Simulation summary

Calculations on a Zn atom (bonded to 4 O; 2.77 Å from the defect) at an O vacancy (charge +2; the missing O was bonded to 2 In and 1 Zn; nearest metals Zn at 2.8 Å, In at 2.9 Å, Zn at 3.2 Å, In at 3.3 Å and Ga at 3.6 Å) in reduced-density amorphous InGaZnO4 (ρ = 5.53 g cm⁻³) with LAK on r²SCAN geometries (remark: such values missed their lab check; a learned potential made the glass) yield a ⁶⁷Zn NMR quadrupolar coupling parameter C_Q of 30.2 MHz.